DFT results

| Formula | Symmetry | Method | Calculated minimum vertical band gap in the presence of SOC [eV] |
|---|---|---|---|
| O4PaRb3 | Cmmm, #65 | DFT-r2SCAN | 2.80 |